Calculated properties

r2SCAN+rVV10 gives the NbTa$_{2}$Te$_{2}$ (001) surface (space group I4/mmm, no. 139) a vacuum work function of 3.83 eV.
r²SCAN gives the Al$_{2}$C$_{3}$V$_{5}$ (01$\bar{1}$2) surface (space group R$\bar{3}$m, no. 166) a vacuum work function of 4.28 eV.